First-principles data

At the r²SCAN on r²SCAN+rVV10 geometries level, a surface Hf atom (bonded to 6 O, and to F of the adsorbate; 1.3 Å below the adsorbate-free surface's top heavy atom; one of 2 alike) beside intact adsorbed BF3 on bare monoclinic HfO2(-111) (coverage 0.76 per nm²) shows an initial-state Bader charge of Hf (no core hole) of 2.67 e, an atoms-in-molecules (AIM) charge on Hf with the core vacancy present and its charge counted of 2.81 e and a full span of initial-state Hf 4f7/2 XPS shifts within the set of like atoms (highest − lowest) of 0.09 eV.